Simulation summary

GGA-PBEsol run on Pd2Sn [Pnma], Mo substituting for Sn, 1 in 8 finished: density of states within about 0.4 eV of the Fermi level = 0.535 states/eV per atom
r²SCAN run on SrIrSi [P4/nmm], neutral Si-on-Ir antisite, 24-atom cell finished: density of states within about 0.4 eV of the Fermi level = 0.471 states/eV per atom
r2SCAN+SOC run on Rh6ZrSc5 [C2/m], substitutional Pd on the Rh site (Pd_Rh) (next to 6 Sc and 2 Zr), site fraction 1/18 finished: density of states within about 0.4 eV of the Fermi level = 0.517 states/eV per atom
GGA-PBEsol run on Mn3Ta2Ti [P4/mmm] finished: density of states within about 0.4 eV of the Fermi level = 0.673 states/eV per atom, spin polarisation near the Fermi level = -9.77 %, largest spin moment on one atom = 0.179 μB
HISS run on Y2Ge [P31m], neutral vacancy on the Y sublattice (V_Y) (12-fold site), 27-atom simulation cell finished: density of states within about 0.4 eV of the Fermi level = 0.735 states/eV per atom
r2SCAN+SOC run on Ru2La2CGe2 [C2/m] finished: density of states within about 0.4 eV of the Fermi level = 0.479 states/eV per atom
LDA run on CoMnP6 [C2/m] finished: density of states within about 0.4 eV of the Fermi level = 0.391 states/eV per atom, spin polarisation near the Fermi level = -82.01 %, largest spin moment on one atom = 2.145 μB
MS0 run on Al6NiIrRu4 [P4mm], neutral vacancy on the Ru sublattice (V_Ru) (site 3 of 4), 48-atom simulation cell finished: density of states within about 0.4 eV of the Fermi level = 0.489 states/eV per atom